In experiments on unstrained NbC (Fm-3m), the bulk modulus is 300 GPa (ultrasonic). Calculations on NbC (#187) (in the NbN lattice) with GGA-PBEsol yield a bulk elastic modulus of 365 GPa.
With GGA-PBE, we obtain for cubic ZnSe (under uniaxial strain of +2% in the [111] direction) an E<sub>strain</sub> of 3.187 meV/atom and a stress along the uniaxial loading direction (positive for tension) of 1.707 GPa.